Computed values

We ran r²SCAN on ordered Sc0.4Ga0.6N [Imm2, #44] and found that its atomic volume is 12.5 A^3/atom.
When Sn2Zn3O5 [R3m, #160] is calculated with HSEsol, the atomic volume is 14.0 A^3/atom.
When Pb2SnS2Te [P-3m1] (+2.4% uniaxial strain along [0001]) is calculated with HSE06, the atomic volume is 28.5 A^3/atom.
When CuAuCdSiTe4 [I-4, #82] is calculated with SCAN+rVV10, the atomic volume is 28.3 A^3/atom.